Relaxed structures from a DFT study of CH4 adsorbed on GaAs(100)-(2×2), ending in As-S pairs

They can include metastable forms and reference structures, such as a clean host or a free molecule. Learned potentials proposed many of the starting structures, and made any amorphous part.

A slab (As36CGa32H8S4), relaxed in r2SCAN+rVV10 with the first 36 atoms held:
81
Lattice="11.2952 0 0 0 11.2952 0 0 0 30" pbc="T T F"
H 3.928 4 5
H 10.191 4.471 5
H 9.575 9.648 5
H 4.544 10.119 5
As 6.583 0.917 6.046
As 1.889 1.906 6.046
As 0.935 6.565 6.046
As 7.536 7.554 6.046
As 3.643 3.648 6.442
As 10.476 4.823 6.442
As 9.291 9.296 6.442
As 4.828 10.471 6.442
Ga 2.82 0.202 7.57
Ga 5.652 2.622 7.57
Ga 0.201 2.829 7.589
Ga 2.623 5.642 7.589
Ga 8.467 5.849 7.57
Ga 0.004 8.27 7.57
Ga 5.848 8.477 7.589
Ga 8.271 11.29 7.589
As 9.883 1.412 8.9
As 7.059 4.236 8.859
As 4.236 7.059 8.9
As 1.412 9.883 8.859
As 4.236 1.412 9.121
As 9.883 7.059 9.121
As 1.412 4.236 9.159
As 7.059 9.883 9.159
Ga 0 0 10.432
Ga 5.648 0 10.432
Ga 2.824 2.824 10.432
Ga 8.471 2.824 10.432
Ga 0 5.648 10.432
Ga 5.648 5.648 10.432
Ga 2.824 8.471 10.432
Ga 8.471 8.471 10.432
As 1.457 1.359 11.845
As 7.015 1.464 11.845
As 4.302 4.178 11.843
As 9.817 4.293 11.842
As 7.103 7.007 11.845
As 1.368 7.112 11.845
As 9.949 9.825 11.843
As 4.17 9.941 11.843
Ga 8.495 0 13.086
Ga 11.27 2.822 13.085
Ga 2.848 5.648 13.085
Ga 5.623 8.471 13.086
Ga 5.665 2.836 13.427
Ga 8.453 5.633 13.426
Ga 0.014 8.482 13.427
Ga 2.809 11.285 13.427
As 9.88 1.414 14.427
As 1.411 4.235 14.389
As 4.238 7.056 14.428
As 7.059 9.883 14.393
As 4.237 1.414 14.909
As 7.059 4.235 14.946
As 9.88 7.057 14.907
As 1.412 9.883 14.942
Ga 0.231 5.532 16.049
Ga 11.182 0.232 16.073
Ga 8.585 2.591 16.085
Ga 2.589 2.94 16.05
Ga 5.532 5.878 16.085
Ga 2.937 8.239 16.073
Ga 8.235 8.582 16.052
Ga 5.884 11.183 16.055
S 10.439 3.691 17.227
S 3.674 4.783 17.227
S 4.783 9.346 17.221
S 9.338 10.416 17.219
As 7.692 0.768 17.584
As 0.793 2.043 17.576
As 2.026 6.429 17.574
As 6.429 7.699 17.582
H 7.594 4.693 18.409
H 6.271 3.499 18.504
C 6.942 4.135 19.081
H 7.554 3.519 19.738
H 6.347 4.83 19.669

A slab (As36CGa32H8S4), relaxed in r2SCAN+rVV10 with the first 36 atoms held:
81
Lattice="11.2952 0 0 0 11.2952 0 0 0 30" pbc="T T F"
H 3.928 4 5
H 10.191 4.471 5
H 9.575 9.648 5
H 4.544 10.119 5
As 6.583 0.917 6.046
As 1.889 1.906 6.046
As 0.935 6.565 6.046
As 7.536 7.554 6.046
As 3.643 3.648 6.442
As 10.476 4.823 6.442
As 9.291 9.296 6.442
As 4.828 10.471 6.442
Ga 2.82 0.202 7.57
Ga 5.652 2.622 7.57
Ga 0.201 2.829 7.589
Ga 2.623 5.642 7.589
Ga 8.467 5.849 7.57
Ga 0.004 8.27 7.57
Ga 5.848 8.477 7.589
Ga 8.271 11.29 7.589
As 9.883 1.412 8.9
As 7.059 4.236 8.859
As 4.236 7.059 8.9
As 1.412 9.883 8.859
As 4.236 1.412 9.121
As 9.883 7.059 9.121
As 1.412 4.236 9.159
As 7.059 9.883 9.159
Ga 0 0 10.432
Ga 5.648 0 10.432
Ga 2.824 2.824 10.432
Ga 8.471 2.824 10.432
Ga 0 5.648 10.432
Ga 5.648 5.648 10.432
Ga 2.824 8.471 10.432
Ga 8.471 8.471 10.432
As 1.456 1.36 11.845
As 7.015 1.465 11.845
As 4.302 4.178 11.844
As 9.817 4.295 11.843
As 7.104 7.006 11.846
As 1.368 7.112 11.845
As 9.949 9.825 11.842
As 4.17 9.941 11.843
Ga 11.272 2.825 13.085
Ga 2.848 5.648 13.087
Ga 5.624 8.471 13.086
Ga 8.494 11.294 13.084
Ga 5.665 2.837 13.427
Ga 8.457 5.638 13.429
Ga 0.013 8.479 13.426
Ga 2.808 11.283 13.425
As 9.883 1.411 14.422
As 1.409 4.238 14.393
As 4.237 7.058 14.428
As 7.061 9.88 14.392
As 4.237 1.413 14.905
As 7.061 4.238 14.949
As 9.882 7.06 14.912
As 1.41 9.88 14.941
Ga 2.592 2.938 16.047
Ga 5.88 11.181 16.047
Ga 11.183 0.232 16.07
Ga 8.587 2.588 16.076
Ga 0.231 5.53 16.059
Ga 5.536 5.886 16.085
Ga 2.935 8.237 16.075
Ga 8.236 8.586 16.059
S 10.443 3.678 17.226
S 3.686 4.776 17.224
S 4.776 9.349 17.217
S 9.331 10.431 17.221
As 7.678 0.778 17.575
As 0.799 2.037 17.572
As 2.035 6.421 17.58
As 6.428 7.71 17.587
H 9.185 6.325 18.294
H 9.922 7.857 18.842
C 9.652 6.842 19.133
H 10.542 6.291 19.433
H 8.949 6.884 19.962

A slab (As36CGa32H8S4), relaxed in r2SCAN+rVV10 with the first 36 atoms held:
81
Lattice="11.2952 0 0 0 11.2952 0 0 0 30" pbc="T T F"
H 3.928 4 5
H 10.191 4.471 5
H 9.575 9.648 5
H 4.544 10.119 5
As 6.583 0.917 6.046
As 1.889 1.906 6.046
As 0.935 6.565 6.046
As 7.536 7.554 6.046
As 3.643 3.648 6.442
As 10.476 4.823 6.442
As 9.291 9.296 6.442
As 4.828 10.471 6.442
Ga 2.82 0.202 7.57
Ga 5.652 2.622 7.57
Ga 0.201 2.829 7.589
Ga 2.623 5.642 7.589
Ga 8.467 5.849 7.57
Ga 0.004 8.27 7.57
Ga 5.848 8.477 7.589
Ga 8.271 11.29 7.589
As 9.883 1.412 8.9
As 7.059 4.236 8.859
As 4.236 7.059 8.9
As 1.412 9.883 8.859
As 4.236 1.412 9.121
As 9.883 7.059 9.121
As 1.412 4.236 9.159
As 7.059 9.883 9.159
Ga 0 0 10.432
Ga 5.648 0 10.432
Ga 2.824 2.824 10.432
Ga 8.471 2.824 10.432
Ga 0 5.648 10.432
Ga 5.648 5.648 10.432
Ga 2.824 8.471 10.432
Ga 8.471 8.471 10.432
As 1.456 1.36 11.845
As 7.015 1.465 11.845
As 4.302 4.178 11.843
As 9.818 4.293 11.843
As 7.104 7.007 11.845
As 1.368 7.112 11.845
As 9.949 9.825 11.842
As 4.17 9.941 11.842
Ga 8.496 0.001 13.085
Ga 11.271 2.823 13.086
Ga 2.847 5.648 13.086
Ga 5.623 8.47 13.085
Ga 5.662 2.834 13.427
Ga 8.457 5.637 13.427
Ga 0.018 8.484 13.426
Ga 2.805 11.282 13.426
As 9.886 1.409 14.427
As 1.412 4.236 14.393
As 4.233 7.062 14.427
As 7.059 9.883 14.389
As 4.233 1.41 14.908
As 7.06 4.236 14.942
As 9.886 7.061 14.908
As 1.412 9.883 14.946
Ga 8.238 8.587 16.049
Ga 5.88 11.18 16.048
Ga 11.181 0.231 16.085
Ga 8.585 2.591 16.073
Ga 2.587 2.935 16.053
Ga 0.236 5.535 16.054
Ga 5.534 5.88 16.073
Ga 2.938 8.239 16.085
S 10.43 3.699 17.22
S 3.689 4.771 17.219
S 4.795 9.338 17.226
S 9.323 10.43 17.226
As 7.676 0.781 17.574
As 0.781 2.052 17.583
As 2.043 6.418 17.583
As 6.442 7.69 17.575
H 0.714 9.269 18.443
H 2.064 10.436 18.429
C 1.387 9.862 19.063
H 1.975 9.201 19.697
H 0.797 10.54 19.675
